optB88-vdW predicts that Al2Y (I4/mmm) has a density of states within about 0.2 eV of the Fermi level of 0.711 states/eV per atom and a mean Fermi velocity of 5.206 10⁵ m/s.
PBEsol gives ordered Sc0.25In0.25Al0.5N (R3m) ((0001) in-plane biaxial strain of +0.5%) a volume of 10 Å³ per atom.
PBEsol gives ordered Rb0.5Cs0.5ScTe2 (P-6m2) (remark: doubtful) a static dielectric constant of 16.
HSE06 gives Ga2Cu2TiMg (P-3m1) a density of states within about 0.2 eV of the Fermi level of 0.247 states/eV per atom.
PBEsol gives TiNbC (Pmmn) a density of states within about 0.2 eV of the Fermi level of 0.598 states/eV per atom, a Drude plasma energy (mean over directions) of 4.255 eV and a resistivity times mean free path, ρλ (mean over directions) of 11.18 10⁻¹⁶ Ω m².
r2SCAN predicts that AlV3C2 (P6_3/mmc) has a resistivity at 300 K of 24 μΩ cm.
LDA predicts that GaRu3Ti2 (P4/mmm) has a formation energy of -0.7 eV per atom.
M08-HX predicts that Sn2O3 (ditin trioxide) (C2/m) has a computed band gap of 4.6 eV.
HISS predicts that SnAlLiS4 (I-4) has a lowest optical phonon at the zone centre (negative if imaginary) of 110.7 cm⁻¹.
PET-OMAD-S (machine-learned potential) predicts that Ca4AsTe2Cl (I4/mmm) has a lowest optical phonon at the zone centre (negative if imaginary) of 30.14 cm⁻¹.
revTPSS predicts that 2H-niobium disulphide (+3% [11-20] uniaxial strain, lateral dimensions fixed) has a density of states within about 0.2 eV of the Fermi level of 0.950 states/eV per atom.
BEEF-vdW gives Al2GaBAs4 (Pmm2) a hole mass (harmonic mean over directions) of 0.164 m_e.
PET-OMat-S+D3(BJ) (machine-learned potential) gives HgK2Te (Fm-3m) a longitudinal speed of sound in a polycrystal of 2.576 km/s, a transverse speed of sound in a polycrystal of 1.526 km/s and an elastic Debye temperature of 154.8 K.
PBEsol gives Sc2Cu3Zn (P-3m1) a lowest optical phonon at the zone centre (negative if imaginary) of 74.94 cm⁻¹.
r2SCAN gives Hf4SiC2S (P-6m2) a resistivity at 300 K of 53 μΩ cm.
r2SCAN predicts that RuW2AlN4 (P3m1) has a formation energy of -0.3 eV per atom.
PET-MAD-S 1.6+D3(BJ) (machine-learned potential) predicts that HfZrO4 (Pmmn) (+2.25% shear strain between [010] and [100]) has an energy relative to the unstrained cell of 3.164 meV/atom and a shear stress of 4.018 GPa.
TPSSh gives LiKTe (P-6m2) (using the KLiSe cell parameters) a computed smallest direct gap of 3.258 eV.
HSE06 predicts that Cu2SrTe2 (I4/mmm) (+2.4% [100] uniaxial strain, lateral dimensions fixed) has a computed band gap of 1.1 eV.
AFQMC gives AgSrPO4 (I-4) a cohesive energy of 5.028 eV/atom.
r2SCAN+SOC predicts that ZnAu4Ge2 (P4/mmm) has a density of states within about 0.2 eV of the Fermi level of 0.248 states/eV per atom.
PET-OMAD-S (machine-learned potential) predicts that Ga2PdAgTi2 (P-6m2) has a lowest optical phonon at the zone centre (negative if imaginary) of 72.18 cm⁻¹.
PBEsol predicts that c-titanium(IV) sulfide has a lowest optical phonon at the zone centre (negative if imaginary) of 79.03 cm⁻¹.
SevenNet-l3i5 (machine-learned potential) predicts that Pt3NiTi (Cm) has a transverse speed of sound in a polycrystal of 1.871 km/s and an elastic Debye temperature of 257.2 K.